ordered Ba0.5Ca0.5SnO3 [No. 225]; PBE; effective mass of electrons 0.17 m_e